Formula & Symmetry & Case & Method & Remark & Result \\
\hline
Sn$_{2}$TiO$_{4}$ & P4$_{2}$/mbc & - & r²SCAN & doubtful: the cell is unstable against strain in DFT & elastic stiffness constant C$_{11}$ 84.65 GPa; elastic stiffness constant C$_{12}$ 84.52 GPa; elastic stiffness constant C$_{13}$ 37.08 GPa; elastic stiffness constant C$_{33}$ 188.0 GPa; elastic stiffness constant C$_{44}$ 23.34 GPa \\
Zr$_{6}$GeSi & P-6m2 & - & PET-OMAD-S (machine-learned potential) & - & elastic stiffness constant C$_{11}$ 91.98 GPa; elastic stiffness constant C$_{12}$ 175.7 GPa; elastic stiffness constant C$_{13}$ 66.74 GPa; elastic stiffness constant C$_{33}$ 192.9 GPa; elastic stiffness constant C$_{44}$ 47.39 GPa \\
CdTiN$_{2}$ & I-42d & in the ZnTiN$_{2}$ lattice & MACE-MPA-0 (machine-learned potential) & - & elastic stiffness constant C$_{11}$ 242.6 GPa; elastic stiffness constant C$_{12}$ 255.0 GPa; elastic stiffness constant C$_{13}$ 252.7 GPa; elastic stiffness constant C$_{33}$ 305.9 GPa; elastic stiffness constant C$_{44}$ 51.99 GPa \\
Ga$_{3}$AlBN$_{5}$ & R3m & - & r²SCAN & doubtful: the cell is unstable against strain in DFT & elastic stiffness constant C$_{11}$ 233.8 GPa; elastic stiffness constant C$_{12}$ 282.5 GPa; elastic stiffness constant C$_{13}$ 102.0 GPa; elastic stiffness constant C$_{33}$ 510.6 GPa; elastic stiffness constant C$_{44}$ 93.78 GPa \\
SmSeF & R-3m & - & SevenNet-0 (machine-learned potential) & - & elastic stiffness constant C$_{11}$ 34.98 GPa; elastic stiffness constant C$_{12}$ 67.78 GPa; elastic stiffness constant C$_{13}$ 43.09 GPa; elastic stiffness constant C$_{33}$ 64.18 GPa; elastic stiffness constant C$_{44}$ 11.79 GPa \\
Rb$_{3}$TaTe$_{4}$ & I-43m & - & GGA-PBEsol & - & elastic stiffness constant C$_{11}$ 26.89 GPa; elastic stiffness constant C$_{12}$ 4.76 GPa; elastic stiffness constant C$_{44}$ -2.93 GPa \\
Co$_{2}$Pt$_{5}$Ir$_{3}$Si$_{5}$ & R3m & - & PET-OMat-S (machine-learned potential) & - & elastic stiffness constant C$_{11}$ 149.4 GPa; elastic stiffness constant C$_{12}$ 131.7 GPa; elastic stiffness constant C$_{13}$ 146.7 GPa; elastic stiffness constant C$_{33}$ 202.2 GPa; elastic stiffness constant C$_{44}$ -1.01 GPa \\
Pb2Lu2O5 & P4/mmm & - & GGA-PBEsol & doubtful: the cell is unstable against strain in DFT & elastic stiffness constant C$_{11}$ 108.3 GPa; elastic stiffness constant C$_{12}$ 197.0 GPa; elastic stiffness constant C$_{13}$ 76.79 GPa; elastic stiffness constant C$_{33}$ 130.8 GPa; elastic stiffness constant C$_{44}$ 22.91 GPa \\
LaCu3Sb2 & P-3m1 & - & PET-OMat-S (machine-learned potential) & - & elastic stiffness constant C$_{11}$ 120.2 GPa; elastic stiffness constant C$_{12}$ 69.90 GPa; elastic stiffness constant C$_{13}$ 52.91 GPa; elastic stiffness constant C$_{33}$ 96.04 GPa; elastic stiffness constant C$_{44}$ -65.21 GPa \\
SbAl3N2P2 & P3m1 & - & PET-OMat-S (machine-learned potential) & - & elastic stiffness constant C$_{11}$ 137.5 GPa; elastic stiffness constant C$_{12}$ 89.06 GPa; elastic stiffness constant C$_{13}$ 37.46 GPa; elastic stiffness constant C$_{33}$ 183.2 GPa; elastic stiffness constant C$_{44}$ 0.11 GPa \\
Si$_{3}$Sn & Fm-3m & - & r²SCAN & doubtful: the cell is unstable against strain in DFT & elastic stiffness constant C$_{11}$ 43.19 GPa; elastic stiffness constant C$_{12}$ 87.62 GPa; elastic stiffness constant C$_{44}$ -36.08 GPa \\
YTaN$_{2}$O & P4mm & - & SevenNet-l3i5+D3(BJ) (machine-learned potential) & - & elastic stiffness constant C$_{11}$ 169.6 GPa; elastic stiffness constant C$_{12}$ 85.98 GPa; elastic stiffness constant C$_{13}$ 70.84 GPa; elastic stiffness constant C$_{33}$ 80.73 GPa; elastic stiffness constant C$_{44}$ -94.08 GPa \\